Calculated properties

6-atom Al cluster on bare W-terminated WC(0001), no reaction with the surface by r²SCAN+rVV10 (remark: this method missed its lab check; a much lower form may have been missed; a larger cell may hold a lower, longer shape; the heaped form may be barely stable, or a saddle) → energy of the heaped or upright form less the flat-lying form 3.49 eV
gaseous GeHEt3, name: triethylgermane by ωB97M-V//ωB97X-D3(BJ) → E(cation, optimized) − E(cation, neutral geometry) -0.90 eV
non-crystalline In-Ga oxide of metal composition In:Ga = 1:1, In atom (bonded to 5 O; 3.44 Å from the defect) at an O vacancy holding two H (charge 0; as two H on metals; the missing O was bonded to 1 In and 2 Ga; nearest metals Ga at 1.9 Å, Ga at 2.0 Å, In at 2.2 Å, In at 3.2 Å and Ga at 3.2 Å) by DFT-r2SCAN (remark: such values missed their lab check, which had only other elements; a learned potential made the glass) → C_Q(¹¹⁵In) -250 MHz, electric field gradient asymmetry parameter 0.41
gas-phase reaction [Ba(NMe2)2]2 → 2 Ba(NMe2)2 by a collision-limit estimate on PBE0-D3(BJ) (remark: not checked against measurements) → upper bound on log10(k∞/s⁻¹) at 200 °C -3.0, upper bound on log10(k∞/s⁻¹) at 300 °C 0.9, upper bound on log10(k∞/s⁻¹) at 400 °C 3.5
gas-phase diatomic TeF dissociating to Te + F by CCSD(T)//ωB97X-D3(BJ) (remark: not checked against measurements) → 0 K bond dissociation energy 3.48 eV
initially bare Al(111), after adsorbing 3.6 Cl per nm², 0.83 nm² cell by r²SCAN+rVV10 (remark: a rebuilt layer, which a real surface needn't reach; this method missed its lab check on level shifts) → electron work function 5.01 eV, change in surface work function compared with the surface before modification 0.82 eV
an O vacancy near the interface of amorphous ZrO2 on amorphous SiO2, 1.2 Å into the amorphous ZrO2 from interface 1, total charge 0, reaction: the O vacancy + H2 → 2 H on its cations by DFT-HSE06 (remark: one path at one site in one model; the bonds that change differ from those named; the H2 is bound to the site; may include a change elsewhere in the stack; not checked against measurements) → barrier for the forward reaction 0.12 eV, activation energy for the reverse reaction, E_a,r 1.62 eV, reaction energy, ΔE -1.50 eV
gaseous Rh(iPr-amd)(CO)2, iPr-amd: N,N'-diisopropylacetamidinato by PBE0-D3(BJ) → molecular dipole 3.99 D, energy of the highest occupied molecular orbital -5.89 eV, calculated HOMO/LUMO gap, ΔE_H-L 4.61 eV, zero-point vibrational energy 687.0 kJ mol⁻¹, standard molar entropy S°_m(298 K) 581 J/(mol K), harmonic wavenumber of the strongest infrared band 2090 cm^-1
ion-pair process e⁻ + Ni(CO)2 → [Ni(CO)]⁻ + [CO]⁺ + e⁻ (gas phase) by ωB97M-V//ωB97X-D3(BJ) (remark: not checked against measurements; unsure, as CCSD(T) disagrees) → thermodynamic energy threshold E_thr at 0 K 15.53 eV
Cr(CO)6 adsorbed on hydroxylated monoclinic HfO2(-111), with 2.3 terminal OH and 2.3 bridging OH per nm², coverage 0.76 per nm², intact by RPBE-D3//r²SCAN+rVV10 (remark: not checked against measurements; a bond of the surface opens) → E_ads (negative for stable adsorption) -0.42 eV
zinc-blende GaP, oxygen–zinc defect pair (O(P)–Zn(Ga)), spin-polarized, total moment 0 μB at charge state 0 and 1 μB at charge state -1 by DFT-HSE06 (remark: one charge is never the lowest (negative U); one vibration describes it poorly; such values missed their lab check) → Huang–Rhys S of the final charge state 0 after a vertical transition at the geometry of charge state -1 34, effective phonon energy at charge 0, 0/-1 configuration coordinate 20 meV, Huang–Rhys S of the final charge state -1 after a vertical transition at the geometry of charge state 0 6.8, effective phonon energy at charge -1, 0/-1 configuration coordinate 16 meV, emission linewidth at 0 K for hole capture by the -1 charge state 0.14 eV
beta-Ga2O3, nitrogen–titanium defect pair (N(O)–Ti(Ga)), lowest-energy configuration for each charge state by DD-r²SCAN (remark: the pair may not be bound; not checked against measurements) → trace of the relaxation volume tensor for q = +2, E_F at the VBM 5.3 Å^3, defect relaxation volume in charge state +2 at E_F = E_CBM 19.6 Å^3, formation energy shift per percent of tensile biaxial (001) strain, q = +2, at E_F = E_V -213 meV/%, first derivative of the defect formation energy with respect to tensile strain, [100] uniaxial stress, q = +2, Fermi level pinned at the top of the valence band -110 meV/%
initially unpassivated tungsten (110) surface with chlorine adsorbed to an areal density of 7.1 atoms/nm², removal of one surface atom as WCl5(g), A = 0.85 nm² per surface cell by rev-vdW-DF2//r²SCAN+rVV10 (remark: not checked against measurements; an upper bound) → minimum removal energy over the sites sampled, any ligands coming from the surface 10.18 eV
sublimation 1/2 Ga2(hmds)2(C7H17N2)2H2(s) → GaC13H36N3Si2(g) (C7H17N2 has SMILES CN(C)CC(C)(C)C[NH-]), molecular solid, P21/c, 2 f.u. per primitive cell by rev-vdW-DF2 (remark: this method missed its lab check on differences between like compounds; this functional's sublimation energies depend on the pseudopotentials) → ΔE_sub (static, no vibrations) 160.2 kJ mol⁻¹, sublimation enthalpy at 298 K from the static energy with a −2RT correction 155.2 kJ mol⁻¹
clean (100)-oriented TiN surface, bis(ethylcyclopentadienyl)ruthenium adsorbed on a full inhibitor layer of benzotriazole (bound by benzotriazole → C6H4N3* + ½ H2; 5.0 per nm²), slab cell with a surface area of 1.78 nm² by r²SCAN+rVV10 → shortest H···H distance between the molecule and an inhibitor 2.12 Å, elevation of the precursor's Ru above the highest non-hydrogen atom of the undisturbed layer 3.8 Å, net Bader charge of the adsorbed molecule 0.01 e
CH3O on Ru(0001) precovered with 1.3 ethylbenzene molecules per nm², 1.59 nm² cell, PhEt: ethylbenzene by RPBE//rev-vdW-DF2 (remark: the same calculation in rev-vdW-DF2 missed its lab check on clean surfaces; the clean surface's cell may differ in width) → change in adsorption energy relative to the clean surface (positive = weaker binding) 0.17 eV
gas-phase ion-pair formation e⁻ + SiEtCl2 → SiCl2⁻ + C2H5⁺ + e⁻ by CCSD(T)//ωB97X-D3(BJ) (remark: not checked against measurements) → thermodynamic energy threshold E_thr at 0 K 8.80 eV
N_O in amorphous In-Ga oxide (In:Ga = 1:5), site: O, original coordination: 3 Ga (1.87, 1.91, 1.92 Å), Fermi level: CBM, reference states: ½N2 and ½O2 by DFT-r2SCAN (remark: a learned potential made the glass; not checked against measurements, and a related check on crystals missed; one site in one model) → defect formation energy, q = +1 4.81 eV, defect formation energy, q = -1 3.84 eV
gaseous MoCl4(OiPr), name: tetrachloro(isopropoxo)molybdenum by ωB97M-V//ωB97X-D3(BJ) (remark: not checked against measurements; far from the other functionals; the ion is at best metastable) → AIE 8.72 eV
non-crystalline SiCN hydrogenated to 39 at.% H (cell formula Si36N22C28H54), reaction Si-H + HBr → Si-Br + H2 of one molecule with one Si-H bond, for a single site chosen for its low-energy product, bond length 1.49 Å, the Si under attack bound to 1 H and 3 N and the departing H to 1 Si by r²SCAN on r²SCAN+rVV10 geometries (remark: the same calculation in r2SCAN+rVV10 missed its lab check on reaction energies; the glass is a bond-switching model) → energy of reaction (referenced to the free gas and pristine glass, with the byproduct desorbed to the gas phase, negative when favorable) -0.96 eV
CH3-terminated amorphous SiO2 (4.1 Si-CH3 nm⁻²), C atom (bonded to H, C and N; one of 2 alike) of intact adsorbed 1,3-dimethylimidazol-2-ylidene, areal coverage of 0.69 per square nanometer by r²SCAN+rVV10 (remark: one small patch, and a learned potential made the glass) → bond distance R(C–H) 1.08 Å, C–C bond length 1.35 Å, bond distance R(C–N) 1.37 Å, z coordinate relative to the highest non-hydrogen atom of the slab without adsorbate 0.1 Å
gaseous InMe2I, name: iododimethylindium by ωB97M-V//ωB97X-D3(BJ) (remark: not checked against measurements) → IE_v 8.92 eV, AIE 8.45 eV, electron affinity E(optimized neutral) − E(optimized anion) 0.98 eV
gas-phase dissociation TiCl(NMe2) → Ti(NMe2) + Cl by r²SCAN-D4//ωB97X-D3(BJ) (remark: not checked against measurements; a ground state's spin is unsure) → 0 K bond dissociation energy 5.18 eV
substitutional N on one Al site 2.3 Å below the Al-terminated θ-CuAl2(001) surface, N moves off-site on relaxation by r²SCAN+rVV10 on rescaled rev-vdW-DF2 geometries (remark: the same calculation in rev-vdW-DF2 missed its lab check on pure metals; metastable, as a structure with a displaced host atom lies lower; reference state: metastable, as a structure with a displaced host atom lies lower) → segregation energy ΔE_seg referenced to a like site 4.7 Å beneath the surface (negative values favour this site) 0.06 eV
Cu on Ta's site in amorphous Cu50Ta50, mean over sites by DFT-r2SCAN (remark: not checked against measurements; a learned potential made the glass; only 2 sites gave a value) → substitution energy with bulk Cu and bulk Ta as reference states 0.53 eV
loss of one H atom from adsorbed CH2CHCHC to the Al/Ir-terminated IrAl(110) surface, leaving CHCHCHC* and H* by RPBE//rev-vdW-DF2 (remark: not checked against measurements) → reaction energy with each species adsorbed separately -0.07 eV
reaction Rh(EtCp)(chd)(g) + 35/2 H2(g) → Rh(s) + 13 CH4(g), chd: 1,3-cyclohexadiene by CCSD(T) with measured sublimation enthalpies → reaction enthalpy ΔH at T = 298 K -12.06 eV
Al atom adsorbed on the surface of a freestanding 1T-ZrSe2 monolayer by rev-vdW-DF2 (remark: such values missed their lab check) → (+2/+1) CTL above the VBM -0.28 eV, (+2/+1) CTL below the CBM 0.73 eV, (+2/+1) charge transition level relative to the vacuum level -6.04 eV
two-atom system of uncharged Ar and Sb in free space, different orbitals for different spins, lowest state found by scalar-relativistic r²SCAN → N↑ − N↓ at 0.6 Å separation 3, N↑ − N↓ at 0.7 Å separation 3, N↑ − N↓ at 0.8 Å separation 3, N↑ − N↓ at 0.9 Å separation 1, N↑ − N↓ at 1 Å separation 1, N↑ − N↓ at 1.1 Å separation 1
amorphous In-Ga-Zn oxide (In:Ga:Zn = 1:4:1), O atom (bonded to 2 Ga and 2 Zn; 2.87 Å from the defect) at interstitial H (charge -1; as H on metal; nearest metals Ga at 1.6 Å, Ga at 2.9 Å, Ga at 3.1 Å, In at 3.2 Å and In at 3.2 Å) by DFT-r2SCAN (remark: such values missed their lab check; a learned potential made the glass; usually not the lowest form at this charge; includes a lasting rearrangement of the glass) → ¹⁷O C_Q 2.72 MHz, electric field gradient asymmetry parameter 0.50
β-Si3N4 (P63/m), interstitial arsenic atom (As(i)), in the lowest-lying minimum on its diffusion path by DFT-r2SCAN (remark: not checked against measurements) → trace of the relaxation volume tensor for q = -1, E_F at the VBM 6.2 Å^3, defect relaxation volume in charge state -1 at E_F = E_CBM 3.9 Å^3
two-atom system of uncharged I and W in free space, different orbitals for different spins, lowest state found by scalar-relativistic r²SCAN → N↑ − N↓ at 1.8 Å separation 5, N↑ − N↓ at 2 Å separation 5, N↑ − N↓ at 2.2 Å separation 5, N↑ − N↓ at 2.4 Å separation 5